[rev-vdW-DF2] Mn in place of one Mo atom in the top plane of the stepped Mo(321) surface: height of Mn above the clean surface's top atoms = -0.01 Å, displacement of Mn from the lattice site = 0.03 Å, distance from Mn to the nearest Mo = 2.55 Å, Bader charge of Mn = 0.00 e, change in the slab's magnetic moment = 2.8 μB, largest displacement of a host atom = 0.05 Å
[rev-vdW-DF2] Mn-doped Al(111) (one substitutional dopant, site 4.7 Å below the surface): height of Mn above the clean surface's top atoms = -4.83 Å, displacement of Mn from the lattice site = 0.13 Å, distance from Mn to the nearest Al = 2.76 Å, Bader charge of Mn = -0.48 e, change in the slab's magnetic moment = 2.2 μB, largest displacement of a host atom = 0.21 Å